DFT results

According to LAK on r²SCAN geometries, an O atom (bonded to 4 In; 2.76 Å from the defect) at an O vacancy (charge +2; the missing O was bonded to 3 In; nearest metals In at 1.9 Å, In at 2.3 Å, In at 2.4 Å, In at 3.1 Å and Ga at 3.2 Å) in In-Ga-O in the amorphous phase (In:Ga at. ratio 1:1) (remark: such values missed their lab check; a learned potential made the glass) has a ¹⁷O C_Q of 1.58 MHz. At the r2SCAN meta-GGA level, an O atom (bonded to 2 In and 1 Ga; 3.80 Å from the defect) at an O vacancy holding two H (charge +2; as one H on metal and a hydroxyl; the missing O was bonded to 4 In; nearest metals In at 2.1 Å, In at 2.2 Å, In at 2.3 Å, In at 2.3 Å and In at 3.4 Å) in amorphous In-Ga-Zn-O (In:Ga:Zn = 10:1:1) (remark: such values missed their lab check; a learned potential made the glass; the sign means little, as η is near 1) shows a ¹⁷O C_Q of 3.90 MHz and a quadrupolar asymmetry parameter ηQ of 0.98.